Calculated properties

At the r2SCAN meta-GGA level, Mg impurity at the (10-12) symmetric tilt boundary with [1-210] tilt axis in hexagonal close-packed Ru (solute swapped for a Ru atom 2.9 Å from the plane of the boundary, one per 0.69 nm² of boundary area) (remark: this method missed its lab check) shows a solute segregation energy, referenced to a substitutional site in bulk Ru (negative values favour segregation) of -0.23 eV.